First-principles data

| Compound | Space group | Theory | Remark | Result |
|---|---|---|---|---|
| In₂ScAlO₆ | R3̄, #148 | EV93 | - | directional harmonic mean hole mass ⟨1/mh*⟩⁻¹ 2.279 m_e |
| GaAl₄As₅ | I4̄m2, #119 | TASK | - | directional harmonic mean hole mass ⟨1/mh*⟩⁻¹ 0.278 m_e |
| YIn₂BiSeS₃ | Pm, #6 | r²SCAN+rVV10 | - | directional harmonic mean hole mass ⟨1/mh*⟩⁻¹ 0.366 m_e |
| Ag2In2SeTe3 | C2 | r2SCAN | - | directional harmonic mean hole mass ⟨1/mh*⟩⁻¹ 0.155 m_e |
| BaSr₄N₂S₂ | C2/m, #12 | HSE06 | - | directional harmonic mean hole mass ⟨1/mh*⟩⁻¹ 1.802 m_e; arithmetic mean of the Voigt and Reuss shear moduli 25.01 GPa; Hill Young's modulus EH 64.32 GPa; frequency of the highest optical mode at Γ in the computed cell 382.1 cm^-1; energy of mixing ΔE_mix (reference states: Sr₅N₂S₂ and Ba₅N₂S₂, both in space group C2/m) 6.419 meV atom⁻¹; ν_VRH 0.286 |
| LiCuGa2Se2S2 | C2 | r2SCAN | - | directional harmonic mean hole mass ⟨1/mh*⟩⁻¹ 0.624 m_e; frequency of the highest optical mode at Γ in the computed cell 422.7 cm^-1; energy of mixing ΔE_mix (reference states: LiCuGa₂Se₄ and LiCuGa₂S₄, both in space group I4̄2m) 2.735 meV atom⁻¹ |
| Sr₂Ag₂AsPO₈ | Amm2, #38 | r2SCAN | doubtful | directional harmonic mean hole mass ⟨1/mh*⟩⁻¹ 1.781 m_e |
| Na₂Be₂PAs | P6̄m2, #187 | rSCAN | - | directional harmonic mean hole mass ⟨1/mh*⟩⁻¹ 0.360 m_e |